Crystal; Symmetry; Theory; Reflectance (450 nm) [%]; Reflectance (550 nm) [%]; Reflectance (633 nm) [%]; Reflectance (650 nm) [%]
As1 Br1 Pt1; P4₂/mmc, #131; r2SCAN+rVV10; 46; 47; 47; 47
Ni2 Si3 Ti3; Cmcm, #63; r2SCAN; 46; 49; 51; 52
Gd1 P2 Tc2; I4/mmm, #139; r2SCAN; 41; 47; 44; 43
Ca2 Ga1 Ir4 Si3; P-4m2, #115; r2SCAN; 52; 54; 54; 55
Ir2 Mo1 Zn2; Cmmm, #65; r2SCAN; 61; 60; 61; 61
AgAu5Zn3; P63/mcm; r2SCAN; 60; 75; 83; 84
In5 Ir2 Y1; Immm, #71; r2SCAN; 52; 51; 50; 50
In1 Pt3 Si4 Sr2; P-4m2, #115; r2SCAN; 41; 43; 55; 57
Bi5 In5 Mg2; C2/m, #12; r2SCAN+rVV10; 69; 70; 70; 69
Nb1 Pd6 W1; Pmm2, #25; r2SCAN; 59; 59; 57; 58
Ir1 Mg8 Zn2; Imm2, #44; r2SCAN; 70; 72; 74; 73
Au4 Ba3 Zn2; C2/m, #12; r2SCAN; 48; 52; 55; 55
Ag3 Zn7; C2/m, #12; r2SCAN; 77; 77; 78; 78
As2 Rh1 Zr6; P-62m, #189; r2SCAN; 51; 57; 55; 58
Ca5 Cu1 In4; P4/mmm, #123; r2SCAN; 55; 56; 64; 65
La2Zn2Sn; Cmmm; r2SCAN; 51; 49; 50; 50
Al3 Ge2 La3 Zn1; P-62m, #189; r2SCAN; 58; 58; 58; 59
MgCu4Ge2; R-3m; r2SCAN; 47; 60; 64; 66
Sc2MgZn2; P4/mbm; r2SCAN; 48; 67; 57; 55
Sr2HfRuO6; Fm-3m; r2SCAN; 17; 13; 11; 10
Mg2As; I4/mmm; r2SCAN; 42; 53; 46; 45
Au1 Ba2 Zn1; P4/mmm, #123; r2SCAN; 48; 45; 46; 51
Mg1 Pt7 Si2; I4/mmm, #139; r2SCAN; 57; 61; 59; 60
Ag2 Ga2 Sr1; P4/nmm, #129; r2SCAN; 68; 75; 76; 76